First-principles data

V_O-V_O in hafnium oxide (HfO2) [Pca21] (ground-state structure at each charge state q) was studied in HSE (remark: its two charges lie on unlike sites or axes; not checked against measurements), where its (4-/2-) level relative to the valence band maximum equals 5.40 eV.

Within HSE, N occupying the oxygen site in a-In2O3 (mean over 9 sites with 4 In around the replaced O) (remark: a learned potential made the glass; not checked against measurements, and a related check on crystals missed) is found to have a (-/+) level relative to the valence band maximum of 1.66 eV.

N on O's site in amorphous In-Ga-Zn oxide (In:Ga:Zn = 2:3:1) (at an O site originally bonded to Ga at 1.84 Å, Ga at 1.85 Å, In at 2.16 Å) was studied in HSE (remark: a learned potential made the glass; not checked against measurements, and a related check on crystals missed; one site in one model), where its (-/+) level relative to the valence band maximum equals 1.35 eV.

Within DD-r²SCAN, the Co_Zr defect in baddeleyite (zirconia) (total magnetization (μB): 4 for q = +1, 5 for q = 0) (remark: the same atoms are lower as another defect; the spin is unsure; the host itself traps this carrier about as well) is found to have a (0/+) level relative to the valence band maximum of 0.76 eV and a (0/+) level's depth below the conduction band minimum of 5.25 eV.

Interstitial Cr in rhombohedral Bi2Te3 [R-3m] was studied in HSE (remark: a lower state may be missing; spin-orbit coupling matters here, and is left out; less sure for a partly filled d or f shell; this method missed its lab check), where its (+/2+) level relative to the valence band maximum equals 0.46 eV and its (+/2+) level's depth below the conduction band minimum equals 0.37 eV.

Interstitial Mg in wurtzite CdS [P63mc] was studied in HSE06 + a hydrogenic model with r²SCAN's band mass (remark: a lower state may be missing; this method missed its lab check), where its (+/2+) level relative to the valence band maximum equals 2.11 eV, its (+/2+) level's depth below the conduction band minimum equals 0.12 eV, its (0/+) level relative to the valence band maximum equals 2.20 eV and its (0/+) level's depth below the conduction band minimum equals 0.03 eV.

The V_Ga defect in CuAu-I ordered In0.5Ga0.5As [P-4m2] (total magnetization (μB): 0 for q = -1, 1 for q = -2) was studied in HSE (remark: the spin is unsure; may be a broken-symmetry spin state), where its (2-/-) level relative to the valence band maximum equals 0.35 eV and its (2-/-) level's depth below the conduction band minimum equals 0.28 eV.

Within r²SCAN+rVV10 + SOC, Se_Sn point defect in unsupported puckered 2D SnSe (remark: depends on the cell's size; the same atoms are lower as another defect; one charge is never the lowest in HSE06 (negative U); such values missed their lab check) is found to have a (-/0) level relative to the valence band maximum of 0.27 eV, a (-/0) level's depth below the conduction band minimum of 1.03 eV and a vacuum-referenced (0/-1) charge transition level of -4.38 eV.

Within r²SCAN, N_O in amorphous In-Ga-Zn-O (In:Ga:Zn = 10:1:1) (O site, original bond lengths 1.87 Å (Ga), 2.19 Å (In), 2.31 Å (In)) (remark: a learned potential made the glass; not checked against measurements, and a related check on crystals missed; one site in one model; in a larger cell the conduction band may take its electrons) is found to have a (-/+) level relative to the valence band maximum of 0.71 eV.

A vanadium atom occupying a Sn lattice site in rutile tin dioxide was studied in r²SCAN with HSE06 band edges (remark: less sure for a partly filled d or f shell; the host's gap may be too narrow; this method missed its lab check), where its (0/+) level relative to the valence band maximum equals 1.68 eV and its (0/+) level's depth below the conduction band minimum equals 1.17 eV.

Cu on In's site in wurtzite InN [P63mc] was studied in r²SCAN with HSE06 band edges (remark: an unsure finite-size correction; less sure for a partly filled d or f shell; this method missed its lab check), where its (+/2+) level relative to the valence band maximum equals 0.34 eV, its (+/2+) level's depth below the conduction band minimum equals 0.34 eV, its (0/+) level relative to the valence band maximum equals 0.62 eV and its (0/+) level's depth below the conduction band minimum equals 0.06 eV.

Within G0W0 from r²SCAN + r²SCAN relaxation energies, interstitial Cl in wurtzite BeO [P63mc] (remark: a lower state may be missing; the guest may have taken a host atom's site; the host's gap may be too narrow; the carriers probably lie mostly on the host's atoms; not converged with the cell's size; not checked against measurements) is found to have a (-/+) level relative to the valence band maximum of 5.59 eV.

Within r²SCAN with HSE06 band edges + a hydrogenic model with r²SCAN's band mass, the Al_Ba defect in tetragonal perovskite barium titanate (remark: the perfect host is probably unstable at 0 K; the host's gap is unsure; this method missed its lab check) is found to have a (0/+) level relative to the valence band maximum of 3.31 eV and a (0/+) level's depth below the conduction band minimum of 0.00 eV.

Within HSE, the Pt_Hf defect in ordered Hf0.5Zr0.5O2 [Pc] (total magnetization (μB): 1 for q = +1, 0 for q = 0) is found to have a (0/+) level relative to the valence band maximum of 1.04 eV and a (0/+) level's depth below the conduction band minimum of 4.58 eV.

Within HSE06 on r²SCAN geometries, an added Ru atom in a-HfAl2O5 (ground-state site in each structural model, averaged over models) (remark: not checked against measurements; a learned potential made the glass) is found to have a (3+/4+) level relative to the valence band maximum of 1.30 eV, a (2+/3+) level relative to the valence band maximum of 2.05 eV, a (0/2+) level relative to the valence band maximum of 3.75 eV and a (-/0) level relative to the valence band maximum of 4.32 eV.

Within HSE06 + a hydrogenic model with r²SCAN's band mass, the Zn_i defect in ordered InAs0.25P0.75 [P-43m] (ordered alloy) (remark: a lower state may be missing; not converged with the cell's size; this method missed its lab check) is found to have a (0/+) level relative to the valence band maximum of 1.15 eV and a (0/+) level's depth below the conduction band minimum of 0.00 eV.

Within HSE, W_In-Zn_Ga in IGZO (InGaZnO4) [P2/m] (cation-ordered structure, lowest-energy configuration for each charge state) (remark: not checked against measurements) is found to have a (+/2+) level relative to the valence band maximum of 2.40 eV, a rate of change with pressure of ET − EV for the (+2/+1) level of -35 meV/GPa and a pressure coefficient of EC − ε(+2/+1) of 58 meV/GPa.

Within DD-RSH-CAM, As on Si's site in alpha-quartz SiO2 [P3221] (remark: the host's gap may be too wide; this method missed its lab check) is found to have a (-/+) level relative to the valence band maximum of 6.68 eV and a (-/+) level's depth below the conduction band minimum of 4.24 eV.

Within G0W0 from r²SCAN + r²SCAN relaxation energies, the Zr_Al defect in alpha-aluminum fluoride [R-3c] (remark: less sure for a partly filled d or f shell; the host's gap may be too narrow; not converged with the cell's size; not checked against measurements) is found to have a (0/+) level relative to the valence band maximum of 9.18 eV and a (-/0) level relative to the valence band maximum of 11.33 eV.

Within DD-RSH-CAM, the Ti_In defect in cubic indium arsenide [F-43m] (remark: spin-orbit coupling matters here, and is left out; less sure for a partly filled d or f shell; this method missed its lab check) is found to have a (0/+) level relative to the valence band maximum of 0.12 eV and a (0/+) level's depth below the conduction band minimum of 0.41 eV.

The Cu_Pb defect in PZT 50/50 (Pb2ZrTiO6) [R3m] (site 3a, first coordination shell 9 × O, average site–O distance 2.77 Å) was studied in r²SCAN with HSE06 band edges (remark: a charge may not be stable; less sure for a partly filled d or f shell; a lower state may be missing; the carriers may be the host's own; the host's gap is unsure; this method missed its lab check), where its (3-/-) level relative to the valence band maximum equals 3.69 eV and its (3-/-) level's depth below the conduction band minimum equals 0.19 eV.

Ga vacancy in freestanding monolayer GaS was studied in dielectric-dependent range-separated hybrid r²SCAN (remark: such values missed their lab check), where its (2-/-) level relative to the valence band maximum equals 3.92 eV, its (2-/-) level's depth below the conduction band minimum equals 0.37 eV, its vacuum-referenced (-1/-2) charge transition level equals -3.42 eV, its (-/+) level relative to the valence band maximum equals 1.43 eV, its (-/+) level's depth below the conduction band minimum equals 2.86 eV and its vacuum-referenced (+1/-1) charge transition level equals -5.91 eV.

Within HSE, Si on C's site in 3C-SiC [F-43m] (in its lowest form at each charge) (remark: not checked against measurements) is found to have a (0/+) level relative to the valence band maximum of 0.36 eV, a rate of change with pressure of ET − EV for the (+1/0) level of 6 meV/GPa and a pressure coefficient of EC − ε(+1/0) of -9 meV/GPa.

The Ti_Zn defect in sphalerite zinc telluride was studied in HSE (remark: spin-orbit coupling matters here, and is left out; less sure for a partly filled d or f shell; this method missed its lab check), where its (0/+) level relative to the valence band maximum equals 0.65 eV and its (0/+) level's depth below the conduction band minimum equals 1.68 eV.

a vacancy of Mo beside an adatom of H in free-standing monolayer 2H-MoTe2 was studied in r²SCAN+rVV10 (remark: the same atoms are lower as another defect; such values missed their lab check), where its (0/+) level relative to the valence band maximum equals 0.03 eV, its (0/+) level's depth below the conduction band minimum equals 1.14 eV, its vacuum-referenced (+1/0) charge transition level equals -5.05 eV, its (-/0) level relative to the valence band maximum equals 0.75 eV, its (-/0) level's depth below the conduction band minimum equals 0.42 eV and its vacuum-referenced (0/-1) charge transition level equals -4.33 eV.

the Se adatom on the S side of free-standing monolayer Janus 2H-WSSe was studied in r²SCAN+rVV10 (remark: such values missed their lab check), where its (0/+) level relative to the valence band maximum equals -0.27 eV, its (0/+) level's depth below the conduction band minimum equals 2.12 eV, its vacuum-referenced (+1/0) charge transition level equals -5.94 eV, its (-/0) level relative to the valence band maximum equals 2.22 eV, its (-/0) level's depth below the conduction band minimum equals -0.37 eV and its vacuum-referenced (0/-1) charge transition level equals -3.45 eV.

Within HISS, S_Si-Sn_Si in c-silicon (total magnetization (μB): 0 for q = +2, 1 for q = +1) (remark: this method missed its lab check) is found to have a (+/2+) level relative to the valence band maximum of 0.87 eV and a (+/2+) level's depth below the conduction band minimum of 0.54 eV.

Within HSE, the Ni_i defect in sapphire (alumina) (ground-state structure at each charge state q) (remark: not checked against measurements) is found to have a (+/2+) level relative to the valence band maximum of 4.48 eV, a rate of change with pressure of ET − EV for the (+2/+1) level of -5 meV/GPa and a pressure coefficient of EC − ε(+2/+1) of 57 meV/GPa.

Within r²SCAN+rVV10 + SOC, Sn-for-P substitution in suspended monolayer black phosphorus (remark: depends on the cell's size; such values missed their lab check) is found to have a (-/0) level relative to the valence band maximum of 0.54 eV, a (-/0) level's depth below the conduction band minimum of 0.49 eV and a vacuum-referenced (0/-1) charge transition level of -4.66 eV.

The Al_i defect in wurtzite gallium nitride [P63mc] was studied in HSE (remark: a lower state may be missing; the host's gap may be too narrow; this method missed its lab check), where its (+/3+) level relative to the valence band maximum equals 2.46 eV and its (+/3+) level's depth below the conduction band minimum equals 0.76 eV.

Within DD-RSH-CAM, the Mg_Mo defect in 2H-molybdenum disulfide (remark: the carriers may be the host's own) is found to have a (2-/-) level relative to the valence band maximum of 0.88 eV and a (2-/-) level's depth below the conduction band minimum of 0.59 eV.

The W_i defect in cubic aluminum arsenide was studied in HSE (remark: a lower state may be missing; spin-orbit coupling matters here, and is left out; less sure for a partly filled d or f shell; this method missed its lab check), where its (+/2+) level relative to the valence band maximum equals 0.57 eV, its (+/2+) level's depth below the conduction band minimum equals 1.52 eV, its (0/+) level relative to the valence band maximum equals 1.13 eV and its (0/+) level's depth below the conduction band minimum equals 0.96 eV.